Calculated properties

transition-state theory on rev-vdW-DF2//r2SCAN+rVV10 (no better than guessing on published processes) gives the initial uptake of tetrakis(dimethylamido)titanium with no inhibitor on pristine W(110) compared to a-SiO2 with a surface OH density of 4.1 per nm² (precursor pressure of 10 Pa) (remark: this method missed its lab check on sticking probabilities; first steps on ideal surfaces, not a film's selectivity; one patch of a glass that a learned potential made; the slab has a lower form; this approach missed its lab check on selectivity; uptake on SiO2 may be too high; uptake on W(110) may be too high) a log10 of the uptake rate on W(110) over that on SiO2 (150 °C) of 0.0, a log10 of the uptake rate on W(110) over that on SiO2 (250 °C) of 0.4 and a log10 of the uptake rate on W(110) over that on SiO2 (350 °C) of 1.8.